First-principles data

We ran r²SCAN on MgTi$_{2}$N$_{3}$ (magnesium titanium nitride) [P$\bar{3}$m1, #164] and found that its shear modulus is 182 GPa and its Young's modulus is 436 GPa. When Zn$_{2}$AsN$_{3}$ [Imm2, #44] is calculated with r²SCAN, the shear modulus is 85 GPa and the Young's modulus is 219 GPa. When Zr$_{2}$CdC (zirconium cadmium carbide) [R$\bar{3}$m, #166] is calculated with GGA-PBEsol, the shear modulus is 60 GPa and the Young's modulus is 154 GPa. When Sm$_{6}$Ni$_{20}$As$_{13}$ (samarium nickel arsenide) [P$\bar{6}$, #174] is calculated with r2SCAN+rVV10, the shear modulus is 57 GPa and the Young's modulus is 151 GPa. We ran r2SCAN+rVV10 on Li$_{2}$WSe$_{4}$ (lithium tungsten selenide) [I$\bar{4}$, #82] and found that its shear modulus is 9 GPa and its Young's modulus is 23 GPa. We ran r2SCAN+rVV10 on Na$_{3}$Nb$_{3}$MoTe$_{8}$ (sodium niobium molybdenum telluride) [P6$_{3}$/mmc, #194] and found that its shear modulus is 29 GPa and its Young's modulus is 73 GPa. When intermetallic Pd$_{2}$PtCdIn$_{2}$ [Pmc2$_{1}$, #26] is calculated with r²SCAN, the shear modulus is 27 GPa and the Young's modulus is 77 GPa. We ran r²SCAN on Cs$_{2}$Cr$_{3}$Hf$_{4}$Si$_{3}$O$_{24}$ [C2, #5] and found that its shear modulus is 41 GPa and its Young's modulus is 107 GPa. We ran DFT-LDA on intermetallic U$_{8}$VMo$_{2}$Tc [Pmmm, #47] and found that its shear modulus is 105 GPa and its Young's modulus is 269 GPa. When Zr4N5 [I4/m] is calculated with r²SCAN, the shear modulus is 129 GPa and the Young's modulus is 321 GPa. We ran r²SCAN on Be3MnS4 [I-42m] and found that its shear modulus is 46 GPa and its Young's modulus is 118 GPa. When intermetallic DySc$_{2}$Ru$_{2}$Ir [P4/mmm, #123] is calculated with r²SCAN, the shear modulus is 65 GPa and the Young's modulus is 171 GPa.